DFT-PBEsol gives In5Ga2PAs6 (space group R3m) (-0.75% biaxial strain in the (0001) plane) a strain energy per atom of 1.218 meV/atom and an average of the two in-plane principal stresses (tension taken as positive) of -0.951 GPa. PET-MAD-S 1.6 (machine-learned potential) predicts that rhombohedral CdSiAs2 (space group R3m, #160) (ε_biax = +1.2% in the (0001) plane) has a strain energy per atom of 2.626 meV/atom and an average of the two in-plane principal stresses (tension taken as positive) of 1.344 GPa.